First-principles data

According to r2SCAN, the (1 0 0) surface plane of BeSe (beryllium selenide) (space group P42/mnm, tetragonal) (Be-terminated, with Se beneath) has a tensile surface stress averaged over directions of 0.6 N/m.